Computed values

| formula | symmetry | case | method | ΔV/V_0 [%] |
|---|---|---|---|---|
| rhombohedral Ga7Sb5As2 | #160 | 4 GPa | DFT (r2SCAN) | -5.914 |
| trigonal ordered Sn0.5Ge0.5 | #156 | 3 GPa | DFT (r2SCAN) | -5.034 |
| tetragonal Na2InGaSe4 | #82 | 0.5 GPa | hybrid DFT (HSE06) | -1.828 |
| trigonal ScInAlN3 | #156 | 8 GPa | DFT (r2SCAN) | -3.342 |
| tetragonal ordered Sc0.5Al0.5N | #123 | 4.5 GPa | hybrid DFT (HSE06) | -1.823 |
| rutile-type zirconium oxide | #136 | 2 GPa | DFT (r2SCAN) | -0.930 |
| hexagonal ordered Mg0.5Zn0.5O | #187 | 1.5 GPa | DFT-PBEsol | -1.010 |
| TiNbAu | P4/nmm | at 4 GPa | DFT (r2SCAN) | -2.361 |
| tetragonal Cu2HgPbS4 | #121 | 4 GPa | DFT (r2SCAN) | -5.272 |
| Ni4Au | R-3m | at 6 GPa | DFT (r2SCAN) | -2.909 |
| tetragonal ordered BeS0.5Se0.5 | #122 | 4 GPa | DFT (r2SCAN) | -4.107 |
| tetragonal beryllia | #136 | 2.5 GPa | DFT (r2SCAN) | -1.174 |
| trigonal ScCu2GaO4 | #164 | 12 GPa | DFT (r2SCAN) | -6.773 |
| rhombohedral Pb2SnBr6 | #166 | 3 GPa | r2SCAN+rVV10 | -11.03 |
| trigonal ordered AlAs0.5Sb0.5 | #156 | 0.5 GPa | DFT (r2SCAN) | -0.773 |
| tetragonal Ca8SnGeP2 | #139 | 2 GPa | DFT (r2SCAN) | -4.342 |
| tetragonal InGaB2N4 | #121 | 1.5 GPa | DFT (r2SCAN) | -0.611 |
| 2H-YCuO2 | P63/mmc | at 5 GPa | DFT (r2SCAN) | -3.683 |
| rhombohedral MgZn4SeTe4 | #160 | 2 GPa | DFT (r2SCAN) | -3.713 |
| tetragonal Ga2AlP3 | #119 | 6 GPa | DFT (r2SCAN) | -5.750 |
| rhombohedral MgAcGeBr | #166 | 1.5 GPa | r2SCAN+D3(BJ) | -4.513 |